Calculated properties

Na2Zn2Se3 (space group No. 15)
functional: r²SCAN+rVV10
rigidity modulus: 19 GPa
elastic modulus: 49 GPa

Ti3AlO (space group Cmcm), (130) surface
functional: RPBE
H adsorption energy (RPBE): -0.89 eV

Y6SbS4 (space group No. 63)
functional: r²SCAN+rVV10
bulk modulus: 88 GPa

Sr3PdAs2 (space group No. 62)
functional: HSE06 hybrid DFT
computed bandgap energy: 0.58 eV

KAgIn (space group No. 11)
functional: r2SCAN meta-GGA
calculated density: 4.47 g/cc
formation energy ΔE_cp relative to the most competing phases: 29 meV atom⁻¹
cohesive energy: 2.17 eV atom⁻¹
D(E_F): 0.37 per eV per atom

CdZn3Se4 (space group No. 215), interstitial nickel atom
functional: r2SCAN meta-GGA
binding energy of a single interstitial Ni atom: -1.97 eV
volume occupied by a single inserted Ni atom: 8.3 Å³
change in total magnetization of the cell upon insertion of one Ni atom: 0.00 μ_B

LiNbO2 (space group P63/mmc)
functional: r2SCAN meta-GGA
calculated density: 5.75 g/cc
cohesive energy: 6.02 eV atom⁻¹

pyrochlore Y2Ge2O7 (space group Fd-3m), Zn on Y's site
functional: the study of a defect in DD-RSH-CAM (with r²SCAN's lattice and size correction)
DD-RSH-CAM donor transition level below the conduction band minimum: 4.86 eV
DD-RSH-CAM acceptor transition level of the defect relative to the valence band maximum: 2.07 eV
deepest defect level from the nearest band edge (DD-RSH-CAM): 2.07 eV

Cs16Hg8I7Br24Cl (space group No. 8)
functional: HSEsol
computed energy gap including spin-orbit interaction: 3.36 eV
calculated density: 4.61 g/cc
formation energy ΔE_cp relative to the most competing phases: 5 meV atom⁻¹

Sc2Fe2C3 (space group No. 12)
functional: r2SCAN meta-GGA
magnetic moment: 0.00 μB/atom

Nb15PtC8 (space group Cm), dilute Pt solute
functional: r2SCAN meta-GGA
dissolution energy of the dopant: 1.21 eV
enthalpy of solution of the dopant at saturation: 2.38 eV
dopant relaxation volume: -3.3 Å³
vacancy–solute binding energy E_b: 1.52 eV

Ti2SnO6 (space group No. 162)
functional: G0W0 with the Bethe-Salpeter equation (from r²SCAN)
lowest direct excitonic transition energy from G₀W₀ and the Bethe–Salpeter equation: 3.68 eV
computed excitonic binding energy entering the optical bandgap: 0.42 eV

Al2SbAs (space group No. 115)
functional: HSE06 hybrid DFT
hole Fermi surface complexity factor (HSE06): 0.8
HSE06 hole effective mass along the lightest direction: 0.34 mₑ
m_h* in the heaviest direction (HSE06): 0.57 mₑ
minimum same-k energy spacing between the topmost valence band and the next near the valence band maximum in HSE06: 0.11 eV
assured hole complexity factor calculated with the HSE06 hybrid functional: 0.8
assured DOS mass m_d* for holes from HSE06: 0.33 mₑ

YHfN2 (space group R-3m)
functional: DFT-LDA
magnetic moment: 0.00 μB/atom

Lu2CH2 (space group No. 164)
functional: r2SCAN meta-GGA
elongation of the Wulff shape: 1
flatness of the Wulff construction: 1.82
dominant facet family's share of the equilibrium crystal shape (ECS) area: 60 %
mean specific surface energy of the Wulff polyhedron: 0.89 J m⁻²
E_form (5 nm NP): -0.612 eV atom⁻¹
Wulff shape sphericity Ψ: 0.80

BaSrNb4N8 (space group P-31m)
functional: r²SCAN (on a learned potential's structures, which DFT didn't relax again where its forces were small, with any size correction from that potential's own relaxations)
interstitial Cu migration barrier along the lowest-energy path: 0.78 eV